Computed values

crystal	system	functional	remark	result
phosphosilicate glass (P/Si molar ratio 0.125, simulated as Si32P4O74)	reaction P=O + HF → P(F)-OH of one molecule with one P=O bond, one typical 1.45 Å bond, attacked P center with r_P–O = 1.45/1.55/1.55/1.59 Å, O of P=O coordinated by 1 P	PBE0-D3(BJ) on r2SCAN+rVV10 geometries	the glass is a bond-switching model	computed HOMO–LUMO gap at Γ of the initial molecule-free cell 7.79 eV; computed band gap E_g of the simulation cell (Γ point, pre-reactive complex) 7.81 eV; computed E_LUMO − E_HOMO at Γ for the TS cell 7.84 eV; computed Γ-point electronic gap of the cell in the reaction's final state 7.73 eV
BCl3 adsorbed on Si(100)-(2×1), with one F on each dimer atom	coverage 0.85 per nm², intact	r2SCAN+rVV10	at best metastable, as a reacted form is lower in r2SCAN+rVV10	E_def(surface) 0.03 eV; deformation energy of the adsorbate 0.00 eV; interaction energy of the deformed adsorbate and surface -0.32 eV; ΔE_c,nl on adsorption (nonlocal dispersion term) -0.20 eV; ΔZPE of adsorption 0.01 eV; highest normal-mode wavenumber of the adsorbate in the harmonic approximation 954 cm^-1